{"formula": "hydroxylated wurtzite ZnO(0001), with 5.6 bridging OH per nm²", "case": "Sn atom (in C3H9O3Sn; bonded to 3 O, and to 2 O of the surface) of the adsorbed product of the step O-H* + Sn(OMe)4 → O-Sn(OMe)3* + MeOH, coverage 0.92 per nm²", "xc": "HSE06 ΔSCF on r2SCAN+rVV10 geometries", "remark": "its lab check passed, but had no case like this; the slab has an unscreened polarization field; the slab's own field lowers the top's lines by roughly 0.2 eV against the substrate's; its calibration, in a metal, may not carry over; the product may have lower forms", "Sn 3d5/2 binding energy (referenced to the vacuum level of the adsorbate-free surface, calibrated to one measured line) [eV]": 489.84}